Simulation summary

Q: What does r2SCAN give for interstitial H in amorphous Ga-Sn-Zn oxide (Ga:Sn:Zn = 1:2:4) (mean over sites) (remark: a learned potential made the glass; not checked against measurements)?
A: The energy of a hydroxyl group with two neighbouring trapped electrons, referenced to the hydride (net charge -1) is -1.02 eV.

Task: estimate the PBE0-D3(BJ)/SMD//B3LYP-D4 result for Si-C bond cleavage of the SiF3-CH2OH cluster by molecular HF in aqueous solution (pristine or plasma-exposed low-k film model) (3 additional explicit water molecules, 1 M etchant, associative mechanism) (remark: this method missed its lab check; the change with temperature is unreliable).
Answer: base-10 logarithm of the per-bond Eyring rate in s⁻¹ at 80 °C and an etchant concentration of 1 mol L⁻¹ -5.9

Task: estimate the rev-vdW-DF2 on r²SCAN+rVV10 geometries result for one Sr atom on free-standing graphene with a six-atom hole (one ring) whose 6 rim atoms each carry one F (remark: the same calculation in r2SCAN+rVV10 missed its lab check).
Answer: energy at the top of the pass-through barrier, relative to the atom far from the sheet -1.13 eV and saddle-point energy for permeation through the sheet, relative to an adatom on the pristine sheet -0.20 eV

Q: What does HSE06 give for Ga on Si's site next to Zr on Si's site in α-quartz SiO2 in P3221 (charge 0, spin 1/2, about C1 symmetry, nucleus: O with 1 Si at 1.61 Å and 1 Ga at 1.80 Å, 2.46 Å from the atom with the most spin) (remark: HSE06, which gave the structure, may spread the hole too far)?
A: The Np↑ − Np↓ in the atom's PAW sphere is 0.146 electrons.

Q: What does RPBE//r²SCAN+rVV10 give for the reaction N-H* + Al(NMe2)3 → N-Al(NMe2)2* + HNMe2 (first ligand exchange) on β-Si3N4(0001) with 6.0 NH2 and 6.0 NH per nm² (1.50 nm² cell) (remark: r2SCAN+rVV10 missed its lab check on barriers)?
A: The intrinsic activation energy (adsorbed state to transition state) is 0.60 eV, the transition-state energy relative to the separated reactants is 0.86 eV and the Ea,rev (from adsorbed products) is 1.05 eV.

Q: What does LC-ωPBE-D3(BJ)/SMD//B3LYP-D4 with no outer waters and a literature proton hydration energy give for the dissociation step [Sc(C6H6O7)(H2O)4]⁺ = [Sc(C6H5O7)(H2O)4] + H⁺ (aqueous) (ligand, in any protonation state: citrate) (remark: the same calculation in ωB97M-V/SMD missed its lab check; the method's mean absolute error on like measurements is 4.1 log units)?
A: The acidity constant pK_a at 25 °C is 2.4.

Task: estimate the HSE06 + Boltzmann transport with a constant mean free path result for LuPdGe in Imm2 (structure optimized with r2SCAN, axes chosen so that b > c > a) (remark: the same calculation in r2SCAN missed its lab check; so anisotropic that a polycrystal's value can lie far from the mean).
Answer: ordinary Hall coefficient for B ∥ a and ωcτ ≪ 1 at 295 K (RH < 0 for electrons) 0.461 ×10⁻¹⁰ m³/C, ordinary low-field Hall coefficient RH for B ∥ b at 295 K (negative for electrons) 6.85 ×10⁻¹⁰ m³/C, RH (ordinary, B → 0, B ∥ c, T = 295 K, negative if electron-like) 3.33 ×10⁻¹⁰ m³/C and directionally averaged low-field Hall coefficient R0 at T = 295 K 3.55 ×10⁻¹⁰ m³/C

Q: What does HSE06 give for a Si dangling bond (backed by three O) with Al in place of the Si near the interface of SiO2 on Si0.75Ge0.25(110) strained to Si (d_int = 4.3 Å (in a-SiO2, from interface #2)) (remark: one site in one model; shallow levels aren't counted)?
A: The stable charge state across the Si0.75Ge0.25 band gap is 0.00 e.

Q: What does binary-encounter-Bethe (BEB) theory on G0W0 levels//ωB97X-D3(BJ) give for gaseous WO3 (name: tungsten trioxide) (remark: not checked against measurements)?
A: The σ_max (total electron-impact ionization) is 9.43 Å² and the position of the maximum in the electron ionisation cross-section is 90 eV.

Q: What does LAK on r²SCAN geometries give for a Ga atom (bonded to 4 O; 3.78 Å from the defect) at an O vacancy with one H 2.8 Å away (charge -1; as H on metal; the missing O was bonded to 2 Ga and 1 Zn; the metals nearest to the vacant site are Ga at 1.5 Å, Zn at 1.9 Å, Ga at 2.1 Å, Zn at 3.3 Å and Ga at 3.4 Å) in amorphous Ga-Zn mixed oxide with a molar Ga-to-Zn ratio of 1:1 (remark: such values missed their lab check; a learned potential made the glass; metals trap two of the electrons)?
A: The quadrupole interaction constant C_Q of the ⁷¹Ga nucleus is 12.8 MHz.

Task: estimate the binary-encounter-Bethe (BEB) theory on G0W0 levels//ωB97X-D3(BJ) result for gaseous BMe2(OSiMe3) (name: dimethyl(trimethylsiloxy)borane) (remark: not checked against measurements).
Answer: position of the maximum in the electron ionisation cross-section 72 eV

Task: estimate the HSE06 at r²SCAN's lattice result for a nearest-neighbor Al_Ga–O_i pair in β-Ga2O3 (charge state +1, 6-fold coordinated Ga site and 3-fold coordinated O site, C1 symmetry).
Answer: d(O–O) at the defect 1.298 Å and interatomic distance d_Al–O from the defect Al, averaged over 4 adjacent O atoms 1.880 Å

Task: estimate the r²SCAN-D4/SMD//B3LYP-D4 result for the reaction of the HF2⁻ anion with Zr(OH)F2–OZr(OH)3 (model compound for ZrO2) that cleaves the Zr–O linkage in water (3 additional explicit waters, etchant concentration 1 mol/L, via initial coordination of the entering group to the metal) (remark: this method missed its lab check; includes the metal's uptake of water; the metal may hold too few waters; forms with a further bridge, which can be much lower, were left out).
Answer: product-complex free energy at 25 °C, referenced to the free reactants -151.4 kJ mol⁻¹

Q: What does r²SCAN+rVV10 give for a Ca_Ge center in alpha-GeSe in Pnma?
A: The d_min(Ca–Se), q = 0 is 2.89 Å and the displacement of Ca from the lattice site in charge state 0 is 0.51 Å.

Q: What does rev-vdW-DF2 give for Al(N(CH3)2)2Cl adsorbed on Al-terminated D023-ZrAl3(110) (remark: this method missed its lab check)?
A: The adsorption energy ΔE_ads (exothermic negative) is -3.01 eV and the formation energy (reference states: Al(s), CH4(g), NH3(g), HCl(g), H2(g)) is -0.82 eV.

Task: estimate the HSE06 result for interstitial H near the Al2O3/In0.5Ga0.5As(110) interface (6.0 Å into the amorphous Al2O3 from interface 2, the lower (110) face of In0.5Ga0.5As against Al2O3, bonded to 1 O at charge +1, bonded to 2 Al at charge -1) (remark: one site in one model; shallow levels aren't counted; includes a wider rearrangement of the stack; its depth differs with its charge).
Answer: most stable defect charge state with the Fermi energy at the valence-band maximum of In0.5Ga0.5As 1 e and q (EF at In0.5Ga0.5As CBM) -1 e

Q: What does PBEsol give for the band of the Hf-O stretch of O bonded to two Al and Hf (mixed with the Al-O stretch of O bonded to two Al and Hf; one mode per cell) at the reacting site before the step O-HfCl3* + H2O → O-HfCl2(OH)* + HCl (earlier: HfCl4 binds at O-H and loses Cl as HCl) on hydroxylated α-Al2O3(0001), with 15.3 bridging OH per nm² (1.4 nm² cell) (remark: such values missed their lab check in r2SCAN+rVV10)?
A: The vibrational frequency in the harmonic approximation is 738 cm-1.

Q: What does harmonic transition-state theory on r²SCAN+rVV10//rev-vdW-DF2 give for acetylacetonate loss Rh(acac)(CO)2* → Rh(CO)2* + acac* over Rh(211) carrying a preadsorbed B layer of 11.2 per nm² (1.78 nm² cell, acac: acetylacetonate) (remark: the same calculation in rev-vdW-DF2 missed its lab check on clean surfaces' barriers; the surface itself rearranges; no saddle, and the path may rise further; the slab's lower magnetic state isn't used; may be too fast, as any rise to the separated fragments isn't counted)?
A: The log₁₀ of the forward rate constant kf (s⁻¹) at 200 °C is 5.7, the log₁₀ of the forward rate constant kf (s⁻¹) at 300 °C is 7.0 and the log₁₀ of the forward rate constant kf (s⁻¹) at 400 °C is 7.9.

Task: estimate the harmonic transition-state theory on optB88-vdW//rev-vdW-DF2 result for the reaction CH3CH(CH3)OH* → CH3C(CH3)OH* + H* on Mo(110) precovered with 2.3 (Cp) per nm² (1.75 nm² cell) (remark: the same calculation in rev-vdW-DF2 missed its lab check on clean surfaces' barriers; may be too fast, as any rise to the separated fragments isn't counted).
Answer: log₁₀ of the forward rate constant kf (s⁻¹) at 200 °C 3.6, log₁₀ of the forward rate constant kf (s⁻¹) at 300 °C 5.2 and log₁₀ of the forward rate constant kf (s⁻¹) at 400 °C 6.3

Task: estimate the HSE06 result for interstitial vanadium (V, which isn't a vacancy) in diamond-cubic Ge in Fd-3m (at the measured lattice, charge +1, spin 2, about Td symmetry, nucleus: Ge with 4 Ge at 2.43 to 2.51 Å and 1 V at 2.57 Å, 2.57 Å from the atom with the most spin, mean of 4 alike) (remark: a mean over unlike nuclei or directions; the isotropic part lacks core polarization).
Answer: isotropic ⁷³Ge hyperfine constant 4.55 MHz and ⁷³Ge axial hyperfine parameter b (defined by A∥ = a + 2b) 0.19 MHz

Task: estimate the PBE0-D3(BJ)//ωB97X-D3(BJ) result for Cl atom loss from gaseous AsCl2(NiPr2) to form AsCl(NiPr2) (remark: not checked against measurements).
Answer: bond dissociation energy D_0 3.32 eV

Task: estimate the r2SCAN result for C hopping between interstitial positions in WSi2 in I4/mmm (C surrounded by 4 Si and 4 W at the rate-determining saddle point for three-dimensional diffusion).
Answer: q_Bader(C) -2.52 e and volume of the C atom's Bader basin 12.2 Å^3

Q: What does optB86b-vdW on r²SCAN geometries give for Y diffusion via vacancies in TiN in Fm-3m (substituting for Ti, as a complex with a vacant Ti site) (remark: not checked against measurements)?
A: The vacancy–solute binding energy, positive for attraction is 0.05 eV.

Task: estimate the LAK on r²SCAN geometries result for an O atom (neighbours Zn at 2.01 Å (which has 5 O), In at 2.15 Å (6 O), In at 2.22 Å (4 O), In at 2.28 Å (6 O); 3.53 Å from the defect) at an O vacancy holding one H (charge 0; as H on metal; the missing O was bonded to 1 In, 1 Ga and 1 Zn; nearest metals Ga at 1.9 Å, Zn at 2.0 Å, In at 2.1 Å, In at 3.2 Å and In at 3.2 Å) in amorphous In-Ga-Zn-O (In:Ga:Zn = 2:3:1) (remark: not checked against measurements; a learned potential made the glass; it may ionize in a larger cell; this form is never the stable one in HSE06).
Answer: A_iso(¹⁷O) -103 MHz, smallest-magnitude principal component of the oxygen-17 hyperfine interaction -92.0 MHz, intermediate-magnitude principal value of the ¹⁷O hyperfine tensor -92.0 MHz and ¹⁷O hyperfine principal value (largest in magnitude) -123 MHz

Task: estimate the rev-vdW-DF2 result for the reaction CCCHCCF* → CCCHCC* + F* on Al/Cu-terminated θ-CuAl2(101) (remark: this method missed its lab check).
Answer: reaction barrier measured from the adsorbed reactant 0.43 eV

Task: estimate the r²SCAN on HSE06 geometries result for Pb on Ga's site in wurtzite GaN in P63mc (charge 0, spin 1/2, about C3v symmetry, nucleus: Ga with 4 N at 1.95 to 1.96 Å, 2.92 Å from the atom with the most spin) (remark: the isotropic part lacks core polarization; in a test radical the isotropic part was over 25% off the all-electron value).
Answer: isotropic hyperfine parameter a(⁶⁹Ga) -6.37 MHz and dipolar hyperfine coupling T(⁶⁹Ga) (A∥ = A_iso + 2T) 0.44 MHz

Q: What does r²SCAN+rVV10//rev-vdW-DF2 give for the reaction Ni(dmap)2* → Ni(dmap)* + dmap* on Al/Ni-terminated NiAl(110) precovered with 1.2 dmap per nm² (1.64 nm² cell, dmap: 1-dimethylamino-2-propoxide) (remark: the same calculation in rev-vdW-DF2 missed its lab check on clean surfaces' barriers; the layer has a lower arrangement that the search missed; the search may have missed a lower arrangement of the layer; any barrier to entering the layer is left out; DFT didn't follow the whole path)?
A: The ETS relative to the gas-phase reactant is -1.84 eV.

Task: estimate the HSE06 on r²SCAN geometries result for an In atom (neighbours O at 2.09, 2.10, 2.18, 2.21, 2.26 and 2.51 Å; nearest metal Zn at 2.96 Å; 6.87 Å from the defect) at an O vacancy holding one H (charge 0; as H on metal; the missing O was bonded to 3 In and 1 Ga; nearest metals Ga at 1.8 Å, In at 2.3 Å, In at 2.5 Å, In at 2.8 Å and In at 3.5 Å) in amorphous In-Ga-Zn-O (In:Ga:Zn = 10:1:1) (remark: not checked against measurements; a learned potential made the glass; it may ionize in a larger cell; this method's Ga and In couplings were 30 to 70% too small in two measured radicals; the isotropic part lacks core polarization; this form is never the stable one in HSE06).
Answer: isotropic hyperfine parameter a for In-115 149 MHz, ¹¹⁵In hyperfine coupling tensor principal component (smallest in magnitude) 144 MHz, ¹¹⁵In A-tensor principal value (middle by absolute value) 144 MHz and ¹¹⁵In hyperfine coupling tensor principal component (largest in magnitude) 159 MHz

Q: What does PBEsol on HSE06 geometries give for a nearest-neighbor Sr_Hf–Y_Hf pair in ferroelectric orthorhombic HfO2 (charge 0, spin 1/2, about C1 symmetry, nucleus: Hf with 7 O at 2.06 to 2.20 Å, 2.12 Å from the atom with the most spin) (remark: a lower, rearranged state exists; the electron may be partly the host's own)?
A: The Voronoi spin population of the atom is -0.013 electrons.

Task: estimate the TASK on r²SCAN geometries result for InN (space group P63mc) with 2.78% Se occupancy of the N sites (8.9×10²⁰ Se atoms per cm³) (periodically doped with neutral impurities, r2SCAN cell parameters from before doping, excluding SOC) (remark: not checked against measurements).
Answer: band velocity renormalization v/v_undoped at the Fermi surface (corrected for Brillouin-zone folding) 1, spectral weight retained by the unfolded band at EF 97 %, selenium admixture in the band at the Fermi energy 1.0 % and Fermi-surface band character from the original atom on the dopant site, before substitution 1.7 %

Task: estimate the r2SCAN result for a Ga atom (bonded to 4 O; 3.99 Å from the defect) at an O vacancy holding two H (charge +2; as one H on metal and a hydroxyl; the missing O was bonded to 4 In; nearest metals In at 2.1 Å, In at 2.3 Å, In at 2.5 Å, In at 2.6 Å and Ga at 3.3 Å) in amorphous In-Ga-Zn-O (In:Ga:Zn = 4:1:1) (remark: not checked against measurements; a learned potential made the glass; without the cell's charged background, about 0.2 eV higher per unit of positive charge; with the core hole its sign may differ).
Answer: initial-state chemical shift of the Ga 1s binding energy from its mean in the defect-free film -0.05 eV and defect-induced initial-state shift in the Ga 1s binding energy of the same atom 0.07 eV

Task: estimate the r²SCAN+rVV10 result for XeF2 on bare La2O3(0001) in its hexagonal polymorph (coverage 0.83 per nm², reacted: split into Xe (on La) and 2 × F (on La), 2 Xe-F bonds opened) (remark: not checked against measurements; other products may be lower).
Answer: adsorption energy with surface reaction, referenced to the gas-phase molecule (exothermic negative) -4.43 eV